Formula, Case, Theory, Remark, Bader charge of C (ground state) [e], "Bader charge of C (with the core hole, counting its charge) [e]", Adsorbate's gain of Bader electrons with the core hole (which overstates the charge transfer), Range of the initial-state C 1s shifts over the like atoms (highest less lowest) [eV]
α-cristobalite SiO2(101) with 4.9 Q³ silanols/nm², "C atom (in C9H27N3Sn; bonded to 3 H and N; one of 6 alike) of reacted Sn(iPr)(NMe2)3 (turned into C9H27N3Sn (with H2 from the slab, on O)), θ = 0.61 nm⁻²", r2SCAN on r2SCAN+rVV10 geometries, other products may be lower, 0.37, -0.74, 0.08, 0.43
bare Mo(110), "C atom (bonded to H, N and 2 C; one of 2 alike) of intact adsorbed SiH3(NiPr2), coverage 0.89 per nm²", r2SCAN on r2SCAN+rVV10 geometries, "at best metastable, as a reacted form is lower", 0.38, -0.74, 0.55, 0.09